First-principles data

| formula | theory | energy per unit interface area [J/m^2] |
|---|---|---|
| CuTe on AlGaAs2(001) | r2SCAN | 0.00 |
| Ga2AsSb(001)–Au3In interface | r2SCAN | 0.34 |
| PdSn4 on GaP(001) | r2SCAN | 0.73 |
| BP(110)–MoN interface | r2SCAN | 0.57 |
| 4H-SiC(000-1)–ErPt3 interface | r2SCAN | 0.98 |
| InGaAs2(110)–Ga interface | r2SCAN | 0.53 |
| AlGaAs2(001)–VN interface | r2SCAN | 1.20 |
| LuB2 on ZnO(000-1) | r2SCAN | -5.05 |
| ZnS(001)–NbN interface | r2SCAN | 0.54 |
| InAlP2(001)–YSi interface | r2SCAN | -1.17 |
| AlSb(001)–Ni interface | r2SCAN | 0.25 |
| InP(001)–PtSn2 interface | r2SCAN | 0.75 |